Computed values

P3̅m1 HfS₂ with Re at 1.7×10²¹ cm⁻³ on 11.1% of Hf sites, bulk layered crystal, periodic array of neutral dopants, at the undoped r2SCAN+rVV10 lattice, no spin-orbit coupling by HSE06 on r²SCAN+rVV10 geometries (remark: not checked against measurements) → mean energy of the second-lowest majority-spin Re d level in the valence band (above the valence band edge) -0.100 eV, bottom of the second-lowest majority-spin Re d level in the valence band (above the valence band edge) -0.100 eV, top of the second-lowest majority-spin Re d level in the valence band (above the valence band edge) -0.100 eV, filling of the second-lowest majority-spin Re d level in the valence band 100 %, share on Re of the second-lowest majority-spin Re d level in the valence band 38 %